Simulation summary

[LAK ΔSCF on r2SCAN geometries] am-Ga2O3, Ga atom (with a share of the trapped electrons; neighbours O at 1.81, 1.85, 1.87 and 1.94 Å; nearest metal Ga at 2.77 Å; 3.61 Å from the defect) at an O vacancy (charge 0; the missing O was bonded to 3 Ga; nearest metals Ga at 2.1 Å, Ga at 2.1 Å, Ga at 2.3 Å, Ga at 3.0 Å and Ga at 3.2 Å) (remark: not checked against measurements; a learned potential made the glass): Ga 2p core-level binding energy shift relative to the Ga average in the defect-free film = -0.62 eV